First-principles data

ωB97X-D3(BJ) run on gaseous NbF5(NMe3), name: pentafluoro(trimethylamine)niobium finished: Hirshfeld atomic charge of Nb = 1.02 e, lowest Hirshfeld partial charge on any F atom = -0.26 e, highest Hirshfeld charge on any F atom = -0.23 e, Hirshfeld fragment charge of NMe3 = 0.23 e